Mg2ScO2(BO3) (P2/m) | r²SCAN | volume per atom 10.1 Å³ per atom
Ag<sub>2</sub>CO<sub>3</sub> (P1, triclinic) | r2SCAN+D4 | mass per unit volume 6.07 g/cm3 | ΔE vs. competing phases 31 meV atom⁻¹; vs measured: Ag2CO3 (P21/m): density 6.077 g/cm³ (given as specific gravity)
potassium iron oxide KFeO<sub>3</sub> (Pm-3m, cubic) | r²SCAN | net magnetization 0.87 μB per atom
ScZrIn2 (P4/mmm) | r²SCAN | mass per unit volume 6.88 g/cm3 | atomization energy per atom 4.12 eV per atom | electronic DOS g(E<sub>F</sub>) 0.567 per eV per atom
CoAs2O6 (P-31m) | PBEsol+U+V | fraction of d character at the top of the valence band in PBEsol+U+V 2 % | average linear-response Hubbard U 8.13 eV | mean extended Hubbard parameter V for metal–ligand pairs (linear response) 1.05 eV
rubidium manganese selenide Rb<sub>2</sub>MnSe<sub>2</sub> (Ibam, orthorhombic) | GGA-PBE | formation energy per atom -0.96 eV per atom
magnesium nickel fluoride MgNi<sub>2</sub>F<sub>6</sub> (P4<sub>2</sub>/mnm, tetragonal) | r²SCAN | maximum atomic magnetic moment μ<sub>max</sub> 1.72 Bohr magnetons | μ_0M_s 0.00 T | energy of the lowest non-ferromagnetic order relative to the ferromagnetic state -13 meV per magnetic atom
RbLiS (P213) | r²SCAN | mass per unit volume 2.75 g/cm3 | ΔE vs. competing phases 49 meV atom⁻¹ | atomization energy per atom 3.10 eV per atom
Na2CdH4 (Ama2) | r²SCAN | formation energy per atom -0.13 eV per atom
lithium copper chromium selenide Li<sub>4</sub>Cu<sub>3</sub>Cr<sub>6</sub>Se<sub>12</sub> (P1, triclinic) | r2SCAN+rVV10 | maximum atomic magnetic moment μ<sub>max</sub> 3.50 Bohr magnetons | μ_0M_s 0.49 T | magnitude of the spin polarisation of the Fermi-level density of states 100 % | energy of the lowest non-ferromagnetic order relative to the ferromagnetic state 13 meV per magnetic atom
manganese beryllium nitride Mn<sub>3</sub>Be<sub>2</sub>N (C2/m, monoclinic) | r2SCAN+rVV10 | volume per atom 10.6 Å³ per atom
holmium lutetium nitride Ho<sub>6</sub>Lu<sub>2</sub>N<sub>7</sub> (Fm-3m, cubic) | r²SCAN (remark: 4f moments left out) | net magnetization 0.00 μB per atom
Hg<sub>2</sub>GeTe<sub>4</sub> (I-42m, tetragonal) | r2SCAN+rVV10 | mass per unit volume 7.10 g/cm3 | ΔE vs. competing phases 90 meV atom⁻¹ | atomization energy per atom 2.26 eV per atom
tetragonal ZrO<sub>2</sub> | diffusion Monte Carlo on cohesion (with LDA's fixed nodes, against r2SCAN) | diffusion Monte Carlo correction to the cohesive energy 0.23 eV per atom
magnesium iron oxide MgFe<sub>2</sub>O<sub>4</sub> (R3m, rhombohedral) | r2SCAN+U | formation energy per atom -2.08 eV per atom; vs measured: MgFe2O4 (magnesioferrite, cubic, Fd-3m): formation enthalpy -1430 kJ/mol (298 K)
vanadium molybdenum oxide VMo<sub>3</sub>O<sub>6</sub> (Pc, monoclinic) | r2SCAN+U | calculated band-gap energy 1.32 eV